compound; case; method; remark; result
wz-AlN with a cation-site La concentration of 8.33%; Al44La4N48 SQS (one configuration), (0001) film strained biaxially by -1%, homogeneous +P to -P or reverse switching through the layered hexagonal structure; r2SCAN+rVV10; -; "transition-state cell volume normalized per cation site 21.28 Å3; c/a at the transition state 1.576; calculated energy gap (at the transition state) 3.15 eV"
clean TiN(100); reaction thiophene → C4H3S* + H* (by C-H scission, with the H going to the surface's N), slab cell with a surface area of 1.16 nm²; optB88-vdW//r2SCAN+rVV10; "r2SCAN+rVV10 missed its lab check on barriers; its electronic state is in doubt"; "ΔE‡ (from the adsorbed state) 1.53 eV; apparent barrier (transition state vs. separated reactants) 0.47 eV"